HSE run on cristobalite-like GeSe₂ (No. 122), Gd on the Ge site, each chemical potential set to the energy per atom of the pure element (remark: the guest's 4f shell is frozen; not checked against measurements) finished: formation energy with Fermi level in mid gap = -2.59 eV, most stable charge with Fermi level in mid gap = -1 e, formation energy with Fermi level at valence band top (charge +1) = -2.75 eV, formation energy with Fermi level at valence band top (charge -1) = -1.36 eV
r²SCAN with spin–orbit coupling + Boltzmann transport with a constant relaxation time run on InPd2La2 (P4/mbm), r2SCAN structure (remark: the same calculation in r2SCAN missed its lab check on Hall coefficients for a constant mean free path; the mean Hall coefficient's sign depends on the scattering that is assumed) finished: ordinary weak-field Hall coefficient at 295 K (negative if electron-like) (field along a) = -1.48 ×10⁻¹⁰ m³/C, ordinary weak-field Hall coefficient at 295 K (negative if electron-like) (field along c) = -0.931 ×10⁻¹⁰ m³/C, ordinary weak-field Hall coefficient at 295 K (negative if electron-like) (averaged over directions) = -1.29 ×10⁻¹⁰ m³/C
rev-vdW-DF2 on r²SCAN+rVV10 geometries run on Ca adatom on a free-standing 1H-WSe2 monolayer with a V_Se2 column vacancy (top and bottom Se of the same column missing) (remark: the same calculation in r2SCAN+rVV10 missed its lab check) finished: binding energy (at its deepest site, against the free atom, positive if bound) = 2.70 eV, energy relative to the free atom (at the transition state for passing through) = 1.75 eV, energy relative to an adatom on the pristine sheet (at its deepest site) = -2.05 eV, energy relative to an adatom on the pristine sheet (at the transition state for passing through) = 2.39 eV
r²SCAN run on amorphous form of InGaZnO4, O atom (bonded to 2 In, 1 Ga and 1 Zn; 3.65 Å from the defect) at an O vacancy (charge +2; the missing O was bonded to 3 In and 1 Ga; nearest metals Ga at 2.1 Å, In at 2.3 Å, In at 2.4 Å, In at 2.5 Å and Zn at 3.1 Å) (remark: not checked against measurements; a learned potential made the glass; includes a lasting rearrangement of the glass; without the cell's charged background, about 0.2 eV higher per unit of positive charge; with the core hole its sign may differ) finished: initial-state O 1s binding-energy shift (relative to its element's mean in the defect-free film) = -0.12 eV, initial-state O 1s binding-energy shift (relative to the same atom without the defect) = -0.19 eV
DFT-LDA run on Gd-doped layered hexagonal GaN (8.33% of cation sites, layers held flat), clamped to the wurtzite phase's (0001) plane at -2% biaxial strain, one quasi-random Ga44Gd4N48 cell (remark: not checked against measurements) finished: lattice constant a = 3.145 Å, lattice constant c = 5.596 Å
r²SCAN-D4//ωB97X-D3(BJ) run on gas-phase dissociation AsH(vinyl) → As(vinyl) + H (remark: not checked against measurements) finished: bond dissociation energy at 0 K = 2.90 eV
DD-RSH-CAM run on cubic zinc telluride, hydrogen substitutional on tellurium (HTe) finished: distance from the H atom to its nearest neighbour, Zn (charge +1) = 1.80 Å, displacement of the H atom from the lattice site (charge +1) = 0.93 Å, distance from the H atom to its nearest neighbour, Zn (charge -1) = 1.66 Å, displacement of the H atom from the lattice site (charge -1) = 1.43 Å, distance from the H atom to its nearest neighbour, Zn (charge -2) = 1.64 Å, displacement of the H atom from the lattice site (charge -2) = 1.57 Å
LAK + Boltzmann transport with a constant mean free path run on Hf3Cu4Ge2 (P-62m), r2SCAN structure (remark: the same calculation in r2SCAN missed its lab check) finished: apparent carrier density from the size of the mean Hall coefficient at 295 K = 3.17 ×10²² cm⁻³, Hall mobility at 295 K per nm of mean free path = 0.699 cm²/(V s)
r²SCAN+rVV10//rev-vdW-DF2 run on elementary step NH3* + I* → NH2* + HI* on Al/Rh-terminated RhAl(110) (remark: not checked against measurements) finished: reaction energy (each species adsorbed separately) = 1.86 eV
B2GP-PLYP-D3(BJ)//ωB97X-D3(BJ) run on the gas-phase dissociation BMe(OH)2 → B(OH)2 + CH3 (remark: not checked against measurements) finished: bond dissociation energy at 0 K = 4.40 eV
r²SCAN with semicore states run on amorphous form of In2O3, In atom (bonded to 6 O at 2.11 to 2.25 Å) (the lower in coupling of 2 such), defect-free, quenched sample 4 (remark: such values missed their lab check, which had only other elements; a learned potential made the glass) finished: quadrupole coupling C_Q of ¹¹⁵In = 124 MHz
r²SCAN+rVV10 run on bare Pt(111) facet, reaction Ru(dmbd)(CO)3 → C9H9O3Ru* + H* (dissociative adsorption; dmbd = 2,3-dimethylbutadiene), 1.07 nm² cell (remark: its electronic state is in doubt) finished: zero-point correction to the activation barrier (from the adsorbed state) = -0.18 eV, zero-point correction to the transition-state energy (relative to the separated reactants) = -0.19 eV, zero-point correction to the adsorption energy before reaction = 0.00 eV, zero-point correction to the reaction energy (from the separated reactants to the product) = -0.16 eV
HSE run on an N vacancy near the interface of Al2O3 on GaN(0001), 6.1 Å into the GaN from interface 2, the N face, (000-1), of GaN against Al2O3, at a site bonded to 4 Ga (remark: one site in one model; a metastable level; this method missed its lab check; includes rebonding) finished: vertical level above valence band of GaN (charge +2 to +1) = 1.73 eV, relaxation energy after the vertical transition (charge +2 to +1) = 1.20 eV, vertical level above valence band of GaN (charge +1 to +2) = -0.42 eV, relaxation energy after the vertical transition (charge +1 to +2) = 0.96 eV, mass-weighted displacement ΔQ between the charge states (+2/+1) = 6.5 amu^½ Å
r²SCAN+rVV10 run on Cu (111), bare, reaction [C6H5N]H* + SiH3(NiPr2) → [C6H5N]SiH3* + HNiPr2 (SiH3(NiPr2) = (diisopropylamino)silane) at a full inhibitor layer of aniline (bound by aniline → C6H6N* + ½ H2; 5.4 per nm²), less one molecule per cell,, 1.48 nm² cell (remark: an unconfirmed saddle; other bonds change too) finished: reacting H-N distance at the transition state (shorter of two) = 1.34 Å, reacting H-N distance at the transition state (longer of two) = 1.36 Å, reacting Si-N distance at the transition state (shorter of two) = 1.74 Å, reacting Si-N distance at the transition state (longer of two) = 1.82 Å
r²SCAN+rVV10 run on polar orthorhombic (Pca21) Hf0.5Zr0.5O2 with Ca on 3.12% of the cation sites and compensating vacancies on 1.56% of the O sites, (001) film at +2% biaxial strain, one quasi-random Zr16Hf15CaO63 cell (remark: not checked against measurements) finished: mean static permittivity (at fixed strain) = 25.4, static permittivity normal to the film (at fixed strain) = 26.6, mean optical permittivity = 4.83, static permittivity along the long axis a (at fixed strain) = 21.3, static permittivity along b (at fixed strain) = 28.2, static permittivity along the polar axis c (at fixed strain) = 26.6
ωB97M-V//PBE0-D3(BJ) run on gas-phase reaction Si2Cl6 → SiCl4 + SiCl2 (remark: not checked against measurements) finished: reaction enthalpy at 298 K = 128.4 kJ/mol
HSE run on wurtzite zinc(II) oxide (P63mc), vacancy-magnesium pair (VZn–MgZn), charge -1, spin 1/2, about Cs symmetry, nucleus: Zn with 4 O at 1.96 to 1.99 Å, 4.81 Å from the atom with the most spin, mean of 2 alike finished: net spin on the atom (in its Voronoi cell) = 0.001 electrons, net p spin on the atom (in its PAW sphere) = 0.001 electrons, net d spin on the atom (in its PAW sphere) = 0.001 electrons
transition-state theory with Eckart tunneling on ωB97M-V//ωB97X-D3(BJ) run on gas-phase reaction Si(CH3)3(NHSi(CH3)3) + SiCl(OSiH3)3 → SiCl(CH3)3 + Si(CH3)3(NHSi(OSiH3)3), second reactant: a molecular model of a chloride; surface modeled: silica (remark: not checked against measurements; part of the path wasn't followed, so the barrier may be higher) finished: log10 of the reaction probability per collision (100 °C, high-pressure limit) = -20.4, log10 of the reaction probability per collision (200 °C, high-pressure limit) = -18.2, log10 of the reaction probability per collision (300 °C, high-pressure limit) = -16.6, log10 of the reaction probability per collision (400 °C, high-pressure limit) = -15.5
LAK on r²SCAN geometries run on amorphous 5:1:3 indium-gallium-zinc oxide, O atom (bonded to 4 Zn; 3.13 Å from the defect) at an O vacancy (charge +2; the missing O was bonded to 2 In and 2 Zn; nearest metals Zn at 2.3 Å, In at 2.6 Å, Zn at 2.8 Å, In at 2.8 Å and Ga at 3.1 Å) (remark: such values missed their lab check; a learned potential made the glass; includes a lasting rearrangement of the glass) finished: quadrupole coupling C_Q of ¹⁷O = 1.91 MHz
RPBE//r²SCAN+rVV10 run on otherwise hydrogen-terminated silicon (001)-(2×1) with one antimony atom in the nearest equivalent top site not bonded to the reaction site, reaction SiHCl3(g) → SiHCl2* + Cl* (dissociative adsorption) at the two atoms of one dimer (bare Si and bare Si), no H on Sb, 2.36 nm² cell (remark: not checked against measurements) finished: adsorption energy before reaction (negative if bound) = 0.13 eV, reaction energy (from the separated reactants to the product) = -1.52 eV
r²SCAN+rVV10 run on free-standing ZrO2 slab (parent phase: monoclinic P21/c, orientation: (110), cation layers: 8), with 3 HF taken up on each face per 39 Å² cell (remark: not checked against measurements; sensitive to the arrangement of H; the k-mesh can miss a band edge) finished: ionisation energy (mean of both faces) = 8.04 eV, electron affinity (mean of both faces) = 3.71 eV, theoretical band gap (counting any surface states) = 4.33 eV
r²SCAN molecular dynamics run on rearranged form of amorphous Si3N4 with NH2 and NH, then modified (added HCl: 5.2 per nm²), recoil ejection of NH4 from the surface, kick along the outward normal to the group NH4 as a whole, which has no covalent bonds to the surface and whose N lies 1.01 Å below the highest atom, 1.16 nm² cell at 0 K, one trajectory after a recoil of 5.975 eV (remark: a learned potential made the glass) finished: gain in potential energy (at 6.73 fs) = 0.19 eV, gain in potential energy (at 13.57 fs) = 0.65 eV, gain in potential energy (at 20.3 fs) = 1.15 eV, gain in potential energy (at 26.74 fs) = 1.61 eV, gain in potential energy (at 34.7 fs) = 2.09 eV, gain in potential energy (at 42.68 fs) = 2.50 eV
B2GP-PLYP-D3(BJ)//ωB97X-D3(BJ) run on the gas-phase dissociative electron attachment e⁻ + SiH2(NHMe2) → SiH(NHMe2) + H⁻ (remark: not checked against measurements) finished: thermochemical threshold energy at 0 K = 2.74 eV
r²SCAN+rVV10 run on single Rh atom on Se-deficient freestanding monolayer 1T-PtSe2, with a closest pair of Se atoms removed from the top and bottom surfaces, at the transition state for passing through finished: deformation energy of the sheet = 0.92 eV
LAK + Boltzmann transport with a constant relaxation time run on Re2N (P63/mmc), r2SCAN structure (remark: the same calculation in r2SCAN missed its lab check on Hall coefficients for a constant mean free path) finished: ordinary weak-field Hall coefficient at 295 K (negative if electron-like) (field along a) = -1.53 ×10⁻¹⁰ m³/C, ordinary weak-field Hall coefficient at 295 K (negative if electron-like) (field along c) = -2.25 ×10⁻¹⁰ m³/C, ordinary weak-field Hall coefficient at 295 K (negative if electron-like) (averaged over directions) = -1.77 ×10⁻¹⁰ m³/C
r²SCAN run on cubic boron arsenide (F-43m), interstitial hydrogen atom (H_i), in the lowest form on its migration path (remark: not checked against measurements) finished: relaxation volume (charge -1, Fermi level at the valence band top) = 6.6 Å³, relaxation volume (charge -1, Fermi level at the conduction band bottom) = 7.7 Å³
PBE0-D3(BJ) run on gaseous AlCl3(NH3) finished: dipole moment = 6.13 D, HOMO energy = -8.55 eV, theoretical HOMO-LUMO gap = 7.36 eV, zero-point energy = 116.3 kJ/mol, standard entropy at 298 K = 368 J/(mol K), harmonic wavenumber of the strongest infrared band = 713 cm-1
rev-vdW-DF2//r²SCAN+rVV10 run on TiN(100) (clean surface), bis(ethylbenzene)molybdenum adsorbed on a full inhibitor layer of butylphosphonic acid (bound by BuPO3H2 → PC4H10O3* + ½ H2; 5.6 per nm²), less one molecule per cell,, 1.78 nm² cell (remark: not checked against measurements; its electronic state is in doubt) finished: molecular adsorption energy (negative if bound) = -0.49 eV
ωB97X-D3(BJ) run on the reactant complex of the gas-phase insertion CuCl + SiF2 → Cu(SiClF2), singlet finished: Cu-Cl distance (bond that the reaction breaks) = 2.09 Å, Cu-Cl Mayer bond order (bond that the reaction breaks) = 1.01, Cu-Si distance (bond that the reaction forms) = 2.17 Å, Cu-Si Mayer bond order (bond that the reaction forms) = 1.01, Si-Cl distance (bond that the reaction forms) = 4.26 Å, Si-Cl Mayer bond order (bond that the reaction forms) = 0.07
ωB97X-D3(BJ) run on gaseous TiCp2Cl2⁺, doublet, cation of: dichlorobis(cyclopentadienyl)titanium finished: Hirshfeld charge on the Ti atom = 0.32 e, Hirshfeld charge on each cyclopentadienyl ligand = 0.45 e, Hirshfeld charge on each Cl atom = -0.12 e, Hirshfeld spin population on the Ti atom = -0.03, Hirshfeld spin population on each cyclopentadienyl ligand = 0.42, Hirshfeld spin population on each Cl atom = 0.10
scalar-relativistic Hartree-Fock run on an isolated pair of neutral F and Rb atoms, lowest electronic state found, head-on collision, by centre-of-mass energy (remark: not checked against measurements) finished: distance of closest approach (at 1000 eV) = 0.4404 Å, distance of closest approach (at 3000 eV) = 0.2872 Å
B2GP-PLYP-D3(BJ)//ωB97X-D3(BJ) run on dissociative electron ionisation of an isolated Ir(O)H2 molecule giving neutral IrH2, O⁺ and 2 outgoing electrons (remark: not checked against measurements) finished: thermochemical threshold energy at 0 K = 18.34 eV